Calculated properties

When the (010) surface plane of In₃AlGaN₂As₃ (Cm) (thickness t = 7.8 Å) is calculated with PBE, the specific surface energy is 0.39 J m-2.

We ran MACE-MPA-0 (machine-learned potential) on the (110) surface plane of VFeSb (F4̄3m) (thickness t = 10.2 Å) and found that its specific surface energy is 1.27 J m-2.

When the (010) surface of CoNiSi (Pnma) (5.5 Å film) is calculated with PBE (remark: doubtful: it includes the strain energy of another functional's geometry), the specific surface energy is 2.28 J m-2.

We ran PBE on the (0001) surface plane of quartz-type GeO₂ (thickness t = 9.5 Å) (remark: doubtful: it includes the strain energy of another functional's geometry) and found that its specific surface energy is 0.69 J m-2.

When the (010) surface plane of Pt₂GeSi (P2₁/m) (thickness t = 7.3 Å) is calculated with PBEsol (remark: doubtful: it includes the strain energy of another functional's geometry), the specific surface energy is 1.46 J m-2.

When the (100) surface plane of PtNiGeSi (P2₁) (thickness t = 9.7 Å) is calculated with r2SCAN (remark: doubtful: it includes the strain energy of another functional's geometry), the specific surface energy is 0.70 J m-2.

We ran LDA on the (100) surface plane of WMoSi₄ (C2/m) (thickness t = 7.8 Å) and found that its specific surface energy is 2.70 J m-2.

We ran PBE+D3(BJ) on the (112̄0) surface plane of In₂NP (P3m1) (thickness t = 3.8 Å) (remark: doubtful: it includes the strain energy of another functional's geometry) and found that its specific surface energy is 0.63 J m-2.

When the (100) surface plane of Ga₂InPAs₂ (I4̄m2) (thickness t = 4.0 Å) is calculated with PBE (remark: doubtful: it includes the strain energy of another functional's geometry), the specific surface energy is 0.43 J m-2.

When the (010) surface of TaNbAs4 (Cm) (5.1 Å film) is calculated with PBEsol, the specific surface energy is 1.87 J m-2.

We ran EAM (force field) on the (100) surface of Co3Ag (Pmmn) (6.2 Å film) and found that its specific surface energy is 1.52 J m-2.

We ran MACE-MPA-0 (machine-learned potential) on the (100) surface of TiAu2 (I4/mmm) (8.5 Å film) and found that its specific surface energy is 1.55 J m-2.

We ran PBE+D3(BJ) on the (11-20) surface of Cd3Hg2S3Se2 (R3m) (6.4 Å film) (remark: doubtful: it includes the strain energy of another functional's geometry) and found that its specific surface energy is 0.47 J m-2.

When the (100) surface plane of FeCoB₂ (I4̄m2) (thickness t = 4.4 Å) is calculated with r2SCAN (remark: doubtful: it includes the strain energy of another functional's geometry), the specific surface energy is 3.27 J m-2.

When the (110) surface plane of NiRu (P4/mmm) (thickness t = 7.2 Å) is calculated with PET-OMat-S (machine-learned potential), the specific surface energy is 2.46 J m-2.

When the (110) surface plane of B2 CoAl (Pm3̄m) (thickness t = 11.9 Å) is calculated with WC (remark: doubtful: it includes the strain energy of another functional's geometry), the specific surface energy is 2.33 J m-2.

We ran PET-OMAD-S (machine-learned potential) on the (100) surface of LaBC (I4mm) (8.0 Å film) and found that its specific surface energy is 0.49 J m-2.

We ran r²SCAN+rVV10 on the (010) surface of PtNiSi2 (Pmc21) (17.3 Å film) (remark: doubtful: it includes the strain energy of another functional's geometry) and found that its specific surface energy is 2.48 J m-2.

We ran PBE on the (112̄0) surface plane of Ti₂AlC MAX phase (thickness t = 6.1 Å) and found that its specific surface energy is 2.39 J m-2.

We ran EAM (force field) on the (101̄0) surface plane of hcp Ag (thickness t = 9.9 Å) and found that its specific surface energy is 0.66 J m-2. Measurements on Ag (Fm-3m) find a mean surface energy of 1.14 J/m² (crystal-vapour).

When the (001) surface plane of lacunar spinel V₄GaS₈ (F4̄3m) (thickness t = 4.8 Å) is calculated with SevenNet-l3i5 (machine-learned potential), the specific surface energy is 0.27 J m-2.

We ran CHGNet 0.3.0+D3(BJ) (machine-learned potential) on the (010) surface plane of Al₂Ga₂P₂AsSb (Cm) (thickness t = 10.0 Å) and found that its specific surface energy is 0.62 J m-2.

When the (112̄0) surface plane of MgCdTe₂ (P3m1) (thickness t = 4.5 Å) is calculated with PET-OMat-S+D3(BJ) (machine-learned potential), the specific surface energy is 0.36 J m-2.

When the (110) surface of GaSnTe2 (P4/mmm) (12.2 Å film) is calculated with r2SCAN, the specific surface energy is 0.16 J m-2.

When the (110) surface of zinc-blende GaSb (F-43m) (17.1 Å film) is calculated with PET-OMat-S+D3(BJ) (machine-learned potential), the specific surface energy is 0.67 J m-2.

We ran PBEsol on the (112̄0) surface plane of CaMgGe₂Si₂ (R3m) (thickness t = 3.8 Å) and found that its specific surface energy is 0.81 J m-2.

We ran PET-OMat-S (machine-learned potential) on the (100) surface plane of LiBeAs (P4/nmm) (thickness t = 7.5 Å) and found that its specific surface energy is 0.59 J m-2.

We ran PBE on the (010) surface plane of RuPdGe₂ (Pmn2₁) (thickness t = 11.6 Å) and found that its specific surface energy is 1.87 J m-2.

When the (0001) surface of hcp Ru (P63/mmc) (12.7 Å film) is calculated with PET-MAD-S 1.6 (machine-learned potential), the specific surface energy is 2.74 J m-2.

When the (100) surface of NbWO4 (P-421m) (7.4 Å film) is calculated with r2SCAN (remark: doubtful: it includes the strain energy of another functional's geometry), the specific surface energy is 1.40 J m-2.

We ran RPBE on the (100) surface plane of Au (I4/mmm) (thickness t = 5.1 Å) (remark: doubtful: it includes the strain energy of another functional's geometry) and found that its specific surface energy is 0.64 J m-2. In experiments on Au (fcc, Fm-3m), the mean surface energy is 1.4 J/m².

We ran PBE+D3(BJ) on the (010) surface plane of Zn₂SSe (Pmc2₁) (thickness t = 20.2 Å) (remark: doubtful: it includes the strain energy of another functional's geometry) and found that its specific surface energy is 0.53 J m-2.